According to PET-OMAD-S (machine-learned potential), In<sub>6</sub>AgBa in P4/mmm has a Voigt–Reuss–Hill shear modulus of 15.99 GPa, an E<sub>Hill</sub> of 42.75 GPa, an elastic modulus C<sub>11</sub> of 59.98 GPa, an elastic modulus C<sub>12</sub> of 31.38 GPa, an elastic modulus C<sub>13</sub> of 36.63 GPa and an elastic modulus C<sub>33</sub> of 64.36 GPa.